r2SCAN meta-GGA run on phenacite-type Ge3N4 finished: bulk modulus = 199 GPa; vs expt.: bulk modulus = 218 GPa (β)
r2SCAN meta-GGA run on GdNiSi2 in Cmcm finished: bulk modulus = 128 GPa
r2SCAN meta-GGA run on NaCaAsO4 in Cmcm finished: bulk modulus = 81 GPa
r2SCAN meta-GGA run on RhZn5 in Immm finished: bulk modulus = 135 GPa